GeTeSe in Pmm2 was studied in r2SCAN+rVV10, where its real part ε_1 of the complex permittivity for 633 nm light equals 10 and its Im(ε) at 633 nm equals 6.1.
Within r2SCAN, CaLa₂Cu₃ in P4/mmm is found to have a real part ε_1 of the complex permittivity for 633 nm light of -1.3 and an Im(ε) at 633 nm of 11.
Ba2Sr4Bi3O2 in I4/mmm was studied in r2SCAN+rVV10, where its real part ε_1 of the complex permittivity for 633 nm light equals 6.5 and its Im(ε) at 633 nm equals 0.51.
AgAu₃Al₂ in C2/m was studied in r2SCAN, where its real part ε_1 of the complex permittivity for 633 nm light equals -13 and its Im(ε) at 633 nm equals 21.